First-principles data

Compound & System & Method & Remark & Thermochemical threshold at 0 K [eV] \\
\hline
gas-phase DEA pathway from W(CF3)F5 to the fragment anion CF3⁻ and its neutral counterpart WF5 & - & ωB97M-V//ωB97X-D3(BJ) & not checked against measurements & -0.14 \\
gas-phase dissociative ionization e⁻ + dmamp → (CH3)2NCH2C(CH3)2 + O⁺ + 2 e⁻ & parent molecule: 1-dimethylamino-2-methyl-2-propoxyl radical & ωB97M-V//ωB97X-D3(BJ) & not checked against measurements; unsure, as CCSD(T) disagrees & 17.75 \\
gas-phase dissociative ionization e⁻ + Ni(CO)2(SMe2) → Ni(CO)2⁺ + Me2S + 2 e⁻ & - & r2SCAN-D4//ωB97X-D3(BJ) & not checked against measurements; the double hybrid and the other functionals disagree & 9.67 \\
gas-phase dissociative ionization e⁻ + ZnCl(NEtMe) → ZnCl⁺ + NEtMe + 2 e⁻ & - & ωB97M-V//ωB97X-D3(BJ) & not checked against measurements & 11.75 \\
gas-phase dissociative ionization e⁻ + WCpH → WCp + H⁺ + 2 e⁻ & - & PBE0-D3(BJ)//ωB97X-D3(BJ) & not checked against measurements; a ground state's spin is unsure; a structure keeps a stray imaginary mode & 17.07 \\
gas-phase electron-impact dissociative ionization Mo(OH) + e⁻ → Mo⁺ + OH + 2e⁻ & - & B2GP-PLYP-D3(BJ)//ωB97X-D3(BJ) & not checked against measurements & 10.62 \\
electron-impact fragmentation of ZrO(OH) gas into the cation Zr(OH)⁺ and the atomic anion O⁻ & - & B2GP-PLYP-D3(BJ)//ωB97X-D3(BJ) & not checked against measurements & 12.60 \\
the gas-phase dissociative electron attachment e⁻ + SiMeF2 → SiMeF + F⁻ & - & PBE0-D3(BJ)//ωB97X-D3(BJ) & not checked against measurements & 1.99 \\
electron-induced cleavage of a free SnH2(CF3) molecule into neutral SnH2, the CF3⁺ fragment ion and 2 outgoing electrons & - & CCSD(T)//ωB97X-D3(BJ) & not checked against measurements & 10.69 \\
dissociative (e,2e) reaction of gas-phase GaH3(AsH3) leading to neutral GaH2(AsH3) and the H⁺ ion & - & CCSD(T)//ωB97X-D3(BJ) & not checked against measurements & 17.06 \\
the gas-phase dissociative electron attachment e⁻ + BH(OEt) → B(OEt)⁻ (as loosely held pieces) + H & - & PBE0-D3(BJ)//ωB97X-D3(BJ) & not checked against measurements & 1.67 \\
OH⁻ formation from gaseous Mn(OH)(CO)3 by electron-induced ion-pair dissociation, leaving Mn(CO)3⁺ & - & B2GP-PLYP-D3(BJ)//ωB97X-D3(BJ) & not checked against measurements & 9.91 \\
reaction FeCl(CO)2(g) + e⁻ → FeCl(CO)⁺(g) + CO(g) + 2e⁻ & - & r2SCAN-D4//ωB97X-D3(BJ) & not checked against measurements; a ground state's spin is unsure & 9.63 \\
electron-impact fragmentation of SiCl(NH3) gas into the cation Si(NH3)⁺ and the atomic anion Cl⁻ & - & B2GP-PLYP-D3(BJ)//ωB97X-D3(BJ) & not checked against measurements & 7.10 \\
the gas-phase dissociative electron attachment e⁻ + PH2I → PH2⁻ + I & - & ωB97M-V//ωB97X-D3(BJ) & not checked against measurements & 0.87 \\
electron-impact fragmentation of TiOF gas into the cation TiF⁺ and the atomic anion O⁻ & - & r2SCAN-D4//ωB97X-D3(BJ) & not checked against measurements; an electronic state is unsure & 12.57 \\
gas-phase electron-impact dissociative ionization e + MoBr2 → MoBr⁺ + Br + 2e & - & CCSD(T)//ωB97X-D3(BJ) & not checked against measurements & 11.38 \\
the gas-phase dissociative electron attachment e⁻ + RhF(NH2) → Rh(NH2)⁻ + F & - & B2GP-PLYP-D3(BJ)//ωB97X-D3(BJ) & not checked against measurements; a ground state's spin is unsure & 3.50 \\
gas-phase dissociative ionization e⁻ + SbH2Me → SbH2 + CH3⁺ + 2 e⁻ & - & B2GP-PLYP-D3(BJ)//ωB97X-D3(BJ) & not checked against measurements & 12.10 \\
gas-phase dissociative electron attachment e⁻ + HfCp(NMe2)3 → Hf(NMe2)3 + Cp⁻ & - & PBE0-D3(BJ)//ωB97X-D3(BJ) & not checked against measurements & 2.49 \\
gas-phase dissociative electron attachment e⁻ + ZnEtBr → ZnEt⁻ + Br & - & ωB97M-V//ωB97X-D3(BJ) & not checked against measurements & 3.25 \\
gas-phase dissociative electron attachment e⁻ + BMe(OH) → B(OH) + CH3⁻ & - & PBE0-D3(BJ)//ωB97X-D3(BJ) & not checked against measurements & 2.69 \\
gas-phase ion-pair formation e⁻ + YCl2(NHMe) → YCl(NHMe)⁺ + Cl⁻ + e⁻ & - & PBE0-D3(BJ)//ωB97X-D3(BJ) & not checked against measurements & 7.68 \\
NH2⁻ formation from gaseous BCl(NH2) by electron-induced ion-pair dissociation, leaving BCl⁺ & - & CCSD(T)//ωB97X-D3(BJ) & not checked against measurements & 13.17 \\